First-principles data

We ran r2SCAN-D4//ωB97X-D3(BJ) on electron-impact cracking of AlCl3(AsH3) gas to AlCl2(AsH3)⁺ + Cl + 2e⁻ (remark: not checked against measurements) and found that its reaction threshold energy from thermochemistry at 0 K is 11.50 eV. We ran DD-r2SCAN on H_i-Ga_Si in low quartz (SiO2) (spin state with total moment 1 μB for defect charge +1 and 0 μB for defect charge 0) (remark: such values missed their lab check) and found that its ΔE_rel at q = +1, initial geometry q = 0 is 1.50 eV, its dimensionless Huang–Rhys coupling constant S for the defect relaxing in charge state +1 from its charge 0 geometry is 33, its effective phonon energy at charge +1, +1/0 configuration coordinate is 39 meV, its ΔE_rel at q = 0, initial geometry q = +1 is 1.77 eV, its dimensionless Huang–Rhys coupling constant S for the defect relaxing in charge state 0 from its charge +1 geometry is 32 and its effective phonon energy at charge 0, +1/0 configuration coordinate is 49 meV.